Calculated properties

compound; case; functional; remark; energy of molecular adsorption, with negative values meaning bound [eV]
methylated a-SiO2 (SiOCH model) with 2.8 Si-CH3 and 1.4 OH per nm²; imidazole adsorbed, 1.45 nm² supercell; r2SCAN+rVV10; "not checked against measurements; one patch of a glass that a learned potential made; the slab may have a lower form"; -1.08
a-Al2O3 with a surface OH coverage of 7.2 per nm²; "MoO2Cl2 adsorbed on a full inhibitor layer of phenol (bound by phenol + OH* → C6H5O* + H2O; 3.6 per nm²), 1.11 nm² supercell"; rev-vdW-DF2//r2SCAN+rVV10; "not checked against measurements; one patch of a glass that a learned potential made; the slab has a lower form"; -0.44
H/Ru(0001) (θ = 1 ML, fcc hollows); bis(ethylcyclopentadienyl)ruthenium adsorbed, 1.01 nm² supercell; r2SCAN+rVV10; not checked against measurements; -0.95
W(110) (clean surface); "Mo(CO)6 adsorbed on a full inhibitor layer of butyl(dimethylamino)dimethylsilane (bound by SiMe2(nBu)(NMe2) → SiC8H20N* + ½ H2; 2.0 per nm²), 1.48 nm² supercell"; optB88-vdW//r2SCAN+rVV10; "not checked against measurements; it binds more strongly between the inhibitors"; -0.73
amorphous Si3N4 film surface with NH2 and NH site densities of 4.3 and 4.3 nm⁻², respectively; "tricarbonyl(2,3-dimethylbutadiene)ruthenium adsorbed on a full inhibitor layer of butanal (bound by butanal → C4H8O*; 0.9 per nm²), 1.16 nm² supercell"; rev-vdW-DF2//r2SCAN+rVV10; "not checked against measurements; one patch of a glass that a learned potential made; the slab has a lower form"; -0.70
Cu(111) (clean surface); "RuO4 adsorbed on a full inhibitor layer of benzenethiol (bound by PhSH → C6H5S* + ½ H2; 5.4 per nm²), less one molecule per cell,, 1.48 nm² supercell"; r2SCAN+rVV10; "not checked against measurements; it binds more strongly between the inhibitors; the adsorbed precursor is ionized, so this holds only at about one per cell"; -0.90